| crystal | space group | functional | V/N [Å³/atom] |
|---|---|---|---|
| ordered Zr$_{0.5}$Ti$_{0.5}$N | R$\bar{3}$m, rhombohedral | PET-OMAD-S (machine-learned potential) | 10.5 |